Simulation summary

## 4H-SiC (P63mc), P on Si's site next to interstitial O, 4H polytype, charge -1, on the Si site with 4 C at 1.88 to 1.89 Å, atom: P with 1 O at 1.77 Å and 4 C at 1.88 to 1.92 Å, part of the defect
HSE06 ΔSCF on r2SCAN geometries results
remark: such values missed their lab check, which had only other elements
P 2p core-level binding energy shift relative to substitutional P on the Si site in charge state +1: -0.94 eV

## zinc-blende InP (#216), V_P, charge -1, atom: P with 4 In at 2.55 to 2.59 Å, 4.2 Å from the defect
PBEsol ΔSCF on r2SCAN geometries results
remark: such values missed their lab check, which had only other elements; one k-point can split like atoms by about 0.3 eV
P 2p core-level shift relative to the perfect crystal: -0.39 eV